Computed values

compound & space group & case & theory & remark & result \\
\hline
WSTe & - & 2D sheet & DFT (PBE) & - & calculated smallest direct gap 1.707 eV \\
Bi$_3$SbS$_3$Te$_3$ & R3m, #160 & +1% uniaxial strain parallel to [1$\bar{1}$00] & PBE+D3(BJ) & - & average electron effective mass 0.31 m0 \\
Au$_3$PdSn$_4$ & P2/m, #10 & -2% uniaxial strain parallel to [100] & DFT (PBE) & - & DOS within ~0.2 eV of E$_F$ 0.356 states/eV per atom; elastic strain energy 3.120 meV/atom; uniaxial stress (tension positive) -2.142 GPa \\
Ni4GeSi3 & R3 & -1% biaxial strain in the (0001) plane & PET-OMat-S (machine-learned potential) & - & average volume per atom 11.8 Å3/atom \\
CaPbZrTiO6 & Pm & +1% biaxial strain in the (010) plane & DFT (PBE) & - & calculated smallest direct gap 2.971 eV \\
Hf$_5$C$_2$N$_3$ & R$\bar{3}$m, #166 & - & PET-MAD-S 1.6 (machine-learned potential) & - & bulk modulus B$_0$ 219 GPa \\
Na$_2$H$_2$SbI & Pm, #6 & - & DFT (PBE) & - & average volume per atom 23.9 Å3/atom \\
LuFe$_4$C$_4$ & P4$_2$/n, #86 & - & DFT (PBE) & - & length of lattice vector a 6.910 angstrom; c lattice constant 3.583 angstrom \\
In$_2$AlAs$_3$ & P3m1, #156 & -1% uniaxial strain parallel to [1$\bar{1}$00] & GW (G0W0 from PBE) & - & calculated smallest direct gap 0.801 eV \\
HfZrSe4 & I-4m2 & +3% uniaxial strain along [001] & DFT (PBE) & without LO-TO splitting & maximum zone-center phonon frequency (no LO-TO splitting) 198 1/cm \\
BaSn$_3$O$_4$ & Cm, #8 & - & DFT (LDA) & doubtful: it includes the strain energy of another functional's geometry & E$_f$ -1.71 eV/atom \\
HfCo$_5$NiGe$_6$ & Cmm2, #35 & under uniaxial strain of +2.25% in the [100] direction, other dimensions fixed & DFT (PBEsol) & - & total magnetic moment per atom 0.04 μB/atom \\